With DFT-PBEsol, we obtain for the band of the bend of CH bonded to two C and Ir (mixed with the C-C stretch of CH bonded to two C and Ir; scissor of CH2 bonded to two C; the highest in wavenumber of 8 such; one mode per cell) at the reacting site after the step O-H* + Ir(EtCp)(cod) → O-Ir(cod)* + EtCpH (cod = 1,5-cyclooctadiene) on α-cristobalite SiO2(101) with 4.9 single silanols per nm² (1.6 nm² cell) (remark: not checked against measurements; another conformer than in r2SCAN+rVV10; the product may have lower forms; rough, from few k-points) an in-plane IR intensity per cell (x + y) of 2.6 km/mol. Calculations on the band of the symmetric N-H stretch of weakly hydrogen-bonded NH2 bonded to two Hf (one mode per cell) at the reacting site after the step N-H* + MoO2Cl2 → N-MoO2Cl* + HCl on amine-functionalized monoclinic HfO₂(001) (3.8 bridging NH₂ per nm², 3.8 bridging OH per nm²) (slab model with a cell area of 1.1 nm²) with DFT-PBEsol (remark: not checked against measurements; the product may have lower forms; rough, from few k-points) yield an in-plane IR intensity per cell (x + y) of 73 km/mol. With r2SCAN+rVV10, we obtain for the band of the antisymmetric C-H stretch of CH2 bonded to two C (one mode per cell) at the reacting site after the step Ru(chd)(CO)3 → Ru(chd)(CO)2* + CO (chd = 1,3-cyclohexadiene) on hydroxylated α-Al₂O₃(0001) with a bridging OH density of 15.3 nm⁻² (slab model with a cell area of 1.4 nm²) (remark: not checked against measurements; the product may have lower forms) an IR intensity per cell with the field normal to the surface of 0.1 km/mol. With r2SCAN+rVV10, we obtain for the band of the N-C stretch of CH3 bonded to N (mixed with the N-C stretch of CH2 bonded to C and N; the higher in wavenumber of 2 such; 3 modes per cell) at the reacting site after the step O-H* + Hf(NEtMe)4 → O-Hf(NEtMe)3* + HNEtMe on Ge(100)-2×1 saturated with one OH and one H per dimer (OH groups aligned on one side of the row) (slab model with a cell area of 1.3 nm²) (remark: not checked against measurements; the product may have lower forms) an IR intensity per cell with the field normal to the surface of 41 km/mol. With DFT-PBEsol, we obtain for the band of the symmetric N-C stretch of CH3 bonded to N (2 modes per cell) at the reacting site after the step N-H* + HfCp(NMe2)3 → N-Hf(C5H5)(NMe2)2* + HNMe2 on β-Si₃N₄(0001) (NH₂: 6.0 nm⁻², NH: 6.0 nm⁻²) (slab model with a cell area of 1.5 nm²) (remark: not checked against measurements; the product may have lower forms; rough, from few k-points) an in-plane IR intensity per cell (x + y) of 310 km/mol. With rev-vdW-DF2, we obtain for the band of the rock of CH3 bonded to C (mixed with the twist of CH2 bonded to C and Zn; the higher in wavenumber of 2 such; one mode per cell) at the reacting site after the step O-H* + ZnEt2 → O-ZnEt* + C2H6 on InGaZnO₄ (amorphous, surface OH: 6.9 nm⁻²) (slab model with a cell area of 1.2 nm²) (remark: not checked against measurements; one small patch, and a learned potential made the glass; the product may have lower forms) an IR intensity per cell with the field normal to the surface of 0.0 km/mol. With DFT-PBEsol, we obtain for the band of the Si-N stretch of N bonded to two C, Hf and Si (one mode per cell) at the reacting site after the step HfCp(NMe2)3 → Hf(C5H5)(NMe2)2* + NMe2* on clean silicon (100) surface with p(2×2) dimer buckling (slab model with a cell area of 1.2 nm²) (remark: not checked against measurements; the product may have lower forms; rough, from few k-points) an in-plane IR intensity per cell (x + y) of 31 km/mol. With rev-vdW-DF2, we obtain for the band of the C-H stretch of CH3 bonded to three Mo (the 2nd highest in wavenumber of 3 such; one mode per cell) at the reacting site after the step InMe3 → InMe2* + Me* on bare (110)-oriented Mo (slab model with a cell area of 1.1 nm²) (remark: not checked against measurements; the product may have lower forms) an IR intensity per cell with the field normal to the surface of 0.1 km/mol. Calculations on the band of the skeletal bend at CH bonded to two C, Pt and Ru (the lower in wavenumber of 2 such; one mode per cell) at the reacting site after the step Pt(MeCp)Me3 → C9H15Pt* + H* (Pt(MeCp)Me3 dissociates at a C-H bond of the ring's methyl) on bare Ru(0001) (1.0 nm² cell) with r2SCAN+rVV10 (remark: not checked against measurements; the product may have lower forms) yield an IR intensity per cell with the field normal to the surface of 0.0 km/mol.